Formula & System & Theory & Remark & ¹⁷O quadrupolar coupling constant C_Q [MHz] \\
\hline
amorphous InGaZnO4 of low density (5.53 g/cm³) & O atom (bonded to 3 Ga; 2.89 Å from the defect) at an O vacancy holding one H (charge +1; as H on metal; the missing O was bonded to 3 In and 1 Ga; nearest metals Ga at 1.9 Å, In at 2.5 Å, In at 2.5 Å, In at 2.6 Å and Ga at 3.3 Å) & LAK on r²SCAN geometries & such values missed their lab check; a learned potential made the glass & 5.65 \\